Calculated properties

* Y2FeCo3 in P63/mmc, (10-10) surface, 13.2 Å thick film: HISS (remark: doubtful: it includes the strain energy of another functional's geometry) surface energy per unit area 0.67 J/m2
* RuCuGa2 in P4/mmm, (110) surface, 8.8 Å film: WC (remark: doubtful: it includes the strain energy of another functional's geometry) surface energy per unit area 1.38 J/m2
* BiInO3 in Pnma, (001) surface, 8.4 Å thick film: r²SCAN surface energy per unit area 0.87 J/m2
* CaLaNi4Ge2 in P-6m2, (11-20) surface, 6.1 Å film: r²SCAN surface energy per unit area 1.37 J/m2
* HgZnSeTe in Pmn21, (100) surface, 4.3 Å thick film: PET-OMat-S (machine-learned potential) surface energy per unit area 0.11 J/m2
* Co4Ni in Immm, (001) surface, 6.1 Å thick film: r²SCAN (remark: doubtful: it includes the strain energy of another functional's geometry) surface energy per unit area 2.65 J/m2
* TaSi2C3 in Cmc21, (010) surface, 8.5 Å thick film: GGA-PBEsol surface energy per unit area 2.31 J/m2
* RhCu in I41/amd, (001) surface, 11.1 Å film: HSE (remark: doubtful: it includes the strain energy of another functional's geometry) surface energy per unit area 2.13 J/m2
* LaAuAs in P3m1, (11-20) surface, 6.6 Å thick film: HISS (remark: doubtful: it includes the strain energy of another functional's geometry) surface energy per unit area 0.92 J/m2
* MnFe3 in I4/mmm, (100) surface, 6.9 Å film: MEAM (force field) surface energy per unit area 2.13 J/m2
* Fe2IrAl3 in P4/mmm, (110) surface, 8.2 Å thick film: HSE (remark: doubtful: it includes the strain energy of another functional's geometry) surface energy per unit area 1.49 J/m2
* Co4Pt3Pd2Ni in P4/mmm, (110) surface, 7.5 Å thick film: MACE-MPA-0 (machine-learned potential) surface energy per unit area 1.91 J/m2
* ScMn4P2 in P42/mnm, (001) surface, 9.1 Å thick film: r2SCAN-L (remark: doubtful: it includes the strain energy of another functional's geometry) surface energy per unit area 2.62 J/m2
* La2RhPdGe4 in Amm2, (110) surface, 7.7 Å thick film: HSE (remark: doubtful: it includes the strain energy of another functional's geometry) surface energy per unit area 1.19 J/m2
* L12 NbRh3, (111) surface, 6.7 Å thick film: LDA (remark: doubtful: it includes the strain energy of another functional's geometry) surface energy per unit area 2.84 J/m2
* Mg4ScZn5 in P4/mmm, (110) surface, 9.2 Å film: HISS (remark: doubtful: it includes the strain energy of another functional's geometry) surface energy per unit area 0.86 J/m2
* W2Mo in I4/mmm, (110) surface, 11.1 Å thick film: HSE03 (remark: doubtful: it includes the strain energy of another functional's geometry) surface energy per unit area 3.56 J/m2
* MgCd2STe2 in Cm, (010) surface, 6.6 Å film: GGA-PBEsol surface energy per unit area 0.35 J/m2
* CaMg5Ag2 in Immm, (010) surface, 8.7 Å thick film: r2SCAN+D3(BJ)-ATM surface energy per unit area 0.90 J/m2
* Sr2Ag2Ge in C2/c, (010) surface, 8.9 Å thick film: GGA-PBEsol surface energy per unit area 0.75 J/m2
* Ti3MoPt in Cmcm, (001) surface, 8.8 Å thick film: r2SCAN+SOC (remark: doubtful: it includes the strain energy of another functional's geometry) surface energy per unit area 2.26 J/m2
* TiMo6 in Fmmm, (010) surface, 11.1 Å film: N12 (remark: doubtful: it includes the strain energy of another functional's geometry) surface energy per unit area 2.95 J/m2
* MgPtPdAl in F-43m, (110) surface, 4.4 Å thick film: optB88-vdW (remark: doubtful: it includes the strain energy of another functional's geometry) surface energy per unit area 1.35 J/m2
* Ca3PdIn3Sn2 in P-62m, (10-10) surface, 6.5 Å thick film: SevenNet-l3i5 (machine-learned potential) surface energy per unit area 0.53 J/m2